triclinic Mg23GeN16 (space group P1), (001) surface | r2SCAN | surface energy 1.27 J/m²
monoclinic La2O3 (space group C2/m), (30-2) surface | r2SCAN | surface energy 0.62 J/m²
monoclinic BeCu2SiTe4 (space group Pc), (210) surface | r²SCAN+rVV10 (remark: may be polar) | surface energy 0.54 J/m²
AcRhSi3 (space group I4mm), (112) surface | r2SCAN | surface energy 1.18 J/m²
monoclinic BiAg2BrF4 (space group C2/m), (010) surface | r2SCAN | surface energy 0.65 J/m²
rhombohedral Pt7MgLu6 (space group R-3), (07-72) surface | r2SCAN | surface energy 1.36 J/m²
hexagonal Sc2BeCO2 (space group P6_3mc), (0001) surface | r2SCAN (remark: may be polar) | surface energy 1.25 J/m²
triclinic BaSi7P10 (space group P1), (01-1) surface | r²SCAN+rVV10 | surface energy 0.95 J/m²
orthorhombic LaAs3O9 (space group C222_1), (110) surface | r2SCAN | surface energy 0.45 J/m²
orthorhombic ZnCdCu4Ge2O8 (space group Pbcm), (210) surface | r2SCAN | surface energy 0.77 J/m²
Ba3AgCdS3F3 (space group C222), (021) surface | r2SCAN | surface energy 0.54 J/m²
In3W2Se7 (space group P-6), (11-25) surface | r²SCAN+rVV10 (remark: may be polar) | surface energy 0.70 J/m²